Simulation summary

- zinc-blende ZnS (F-43m), Cu on Zn's site, net spin 1 μB at charge 0 and 0 μB at charge -1: HSE06 (0/−1) charge transition level above the VBM 1.05 eV, (0/−1) charge transition level below the CBM 2.33 eV [expt.: ZnS (zinc blende, F-43m): defect level above the valence band = 1.2 eV (for Cu, acceptor)]
- added Au atom in a-La2O3, averaged over cells with only the lowest-energy site of each counted: r2SCAN (remark: not checked against measurements; a learned potential made the glass; a charge between them is left out, as it didn't stay on the guest) (+3/+1) charge transition level above the VBM 0.57 eV
- an extra Ag atom in amorphous HfSiO4, mean over cells' lowest sites: HSE06 on r2SCAN geometries (remark: not checked against measurements; a learned potential made the glass) (+2/+1) charge transition level above the VBM 0.63 eV, (+1/−1) charge transition level above the VBM 4.38 eV
- interstitial Nb atom in amorphous hydrogenated silicon nitride, a-SiN:H, containing 20 at.% H, averaged over cells with only the lowest-energy site of each counted: r2SCAN+rVV10 on r2SCAN geometries (remark: not checked against measurements; the glass is a bond-switching model) (+2/+1) charge transition level above the VBM 0.85 eV, (+1/0) charge transition level above the VBM 1.98 eV
- O_i in a-Ga-Zn-O (Ga:Zn = 2:1), at a site where it rests at charge 0 as a peroxide ion, with O bonded to Ga at 1.89 Å, Ga at 2.00 Å, Zn at 2.45 Å, and O bonded to Zn at 1.97 Å, Ga at 2.07 Å: r2SCAN (remark: a learned potential made the glass; not checked against measurements, and a related check on crystals missed; one site in one model) (0/−2) charge transition level above the VBM 0.77 eV
- monoclinic Al7GaN8 (Cm), Li_Ga defect, alloy with ordered site occupancies: HSE06 (remark: a charge may not be stable; the host's gap may be too narrow) (+3/+1) charge transition level above the VBM 0.01 eV, (+3/+1) charge transition level below the CBM 5.21 eV
- ZrO2 (P42/nmc), H on O's site: r2SCAN with HSE06 band edges (remark: the host's gap may be too narrow; this method missed its lab check) (+3/+1) charge transition level above the VBM 3.18 eV, (+3/+1) charge transition level below the CBM 2.53 eV
- monoclinic GaInO4Zn (P2/m), Mg_Zn-V_Zn associate, cation-ordered cell, M = 1 μB at charge +1, M = 0 μB at charge 0: r2SCAN (remark: one charge is never the lowest (negative U); the spin is unsure; this method missed its lab check) (+1/0) charge transition level above the VBM 0.32 eV, (+1/0) charge transition level below the CBM 1.47 eV
- Ge-I, C_Ge-N_Ge associate, spin magnetic moments of 0 and 1 μB in charge states -1 and -2, respectively, metastable in charge state -1: HSE06 (remark: it has rearranged away from the named sites; one charge is never the lowest (negative U); depends on the cell's size) (−1/−2) charge transition level above the VBM 0.42 eV, (−1/−2) charge transition level below the CBM 0.37 eV
- tetragonal BaO3Ti (P4mm), Pt_i defect: HSE06 (remark: the perfect host is probably unstable at 0 K; a lower state may be missing; spin-orbit coupling matters here, and is left out; less sure for a partly filled d or f shell; a charge may not be stable; the host's gap is unsure; this method missed its lab check) (+4/+3) charge transition level above the VBM 0.11 eV, (+4/+3) charge transition level below the CBM 3.24 eV
- hexagonal La2O3, C_O defect, spin magnetic moments of 1 and 2 μB in charge states +1 and 0, respectively, metastable in charge state +1: HSE06 (remark: one charge is never the lowest (negative U); a lower electronic state was found) (+1/0) charge transition level above the VBM 1.73 eV, (+1/0) charge transition level below the CBM 3.51 eV
- triclinic Ge4SSe3 (P-1), Mo_Ge defect, chemically ordered alloy, 2i lattice site, coordination shell of 1 S and 2 Se with mean radius 2.53 Å: HSE06 (remark: less sure for a partly filled d or f shell) (+1/0) charge transition level above the VBM 0.75 eV, (+1/0) charge transition level below the CBM 0.72 eV, (0/−1) charge transition level above the VBM 1.06 eV, (0/−1) charge transition level below the CBM 0.40 eV
- α-Ga2O3, Pd_i defect: r2SCAN with HSE06 band edges (remark: a lower state may be missing; less sure for a partly filled d or f shell; an unsure finite-size correction; the host's gap may be too narrow) (+4/+3) charge transition level above the VBM 1.81 eV, (+4/+3) charge transition level below the CBM 2.83 eV, (+3/+2) charge transition level above the VBM 2.08 eV, (+3/+2) charge transition level below the CBM 2.56 eV
- orthorhombic MgO2Zn (Pmc21), Ru_Zn defect, alloy with ordered site occupancies: r2SCAN with HSE06 band edges (remark: less sure for a partly filled d or f shell; an unsure finite-size correction; the host's gap may be too narrow) (+3/+2) charge transition level above the VBM 0.56 eV, (+3/+2) charge transition level below the CBM 3.30 eV
- rock-salt MgO, Ti_Mg-H_i associate, lowest-energy configuration for each charge state: r2SCAN (remark: not checked against measurements) (0/−1) charge transition level above the VBM 4.88 eV, dε(0/-1)/dP, referenced to the VBM 29 meV/GPa, ∂(E_CBM − ε(0/-1))/∂P 32 meV/GPa
- wurtzite BeO, Er_Be defect: HSE06 (remark: the host's gap may be too narrow; this method missed its lab check; 4f levels left out) (0/−1) charge transition level above the VBM 8.12 eV, (0/−1) charge transition level below the CBM 1.45 eV
- alpha-GeSe (Pnma), Nb_Ge defect: DD-RSH-CAM (remark: less sure for a partly filled d or f shell) (+1/0) charge transition level above the VBM 0.46 eV, (+1/0) charge transition level below the CBM 0.85 eV
- rutile O2Ti (P42/mnm), Pt_Ti defect, net magnetization 2 μB (q = +2), 1 μB (q = +1): DD-r2SCAN (remark: the spin is unsure; depends on the cell's size; the host itself traps this carrier about as well) (+2/+1) charge transition level above the VBM 0.59 eV, (+2/+1) charge transition level below the CBM 2.88 eV
- cubic Dy2O3 (Ia-3), K_i defect: DD-RSH-CAM (remark: a lower state may be missing; the carriers may be the host's own; the host's gap may be too wide; this method missed its lab check; 4f levels left out) (+1/0) charge transition level above the VBM 5.65 eV, (+1/0) charge transition level below the CBM 1.07 eV
- C (Fd-3m), Cl on C's site, net spin 3 μB at charge 0 and 2 μB at charge -1: HSE06 (remark: the spin is unsure) (0/−1) charge transition level above the VBM 3.97 eV, (0/−1) charge transition level below the CBM 1.32 eV
- rhombohedral AlLaO3 (R-3c), Zr_La defect: r2SCAN with HSE06 band edges (remark: less sure for a partly filled d or f shell; r2SCAN misplaces the host's 4f levels; a charge may not be stable; the host's gap may be too narrow; this method missed its lab check) (0/−1) charge transition level above the VBM 5.30 eV, (0/−1) charge transition level below the CBM 0.02 eV
- HfSiO4 (I41/amd), N on O's site next to Si on Hf's site, in its lowest form at each charge: HSE06 (remark: not checked against measurements) (+1/0) charge transition level above the VBM 2.48 eV, dε(+1/0)/dP, referenced to the VBM -8 meV/GPa, ∂(E_CBM − ε(+1/0))/∂P 33 meV/GPa
- alpha-quartz SiO2 (P3221), P on Si's site next to interstitial H, net spin 0 μB at charge +2 and 1 μB at charge +1: r2SCAN (remark: it has rearranged away from the named sites; one charge is never the lowest (negative U); the pair isn't bound at some charges; this method missed its lab check) (+2/+1) charge transition level above the VBM 2.82 eV, (+2/+1) charge transition level below the CBM 3.79 eV
- cubic CdMg3Te4 (P-43m), Al_Mg defect, alloy with ordered site occupancies: HSE06 (remark: spin-orbit coupling matters here, and is left out; the host's gap may be too narrow; this method missed its lab check) (+1/−1) charge transition level above the VBM 2.63 eV, (+1/−1) charge transition level below the CBM 0.12 eV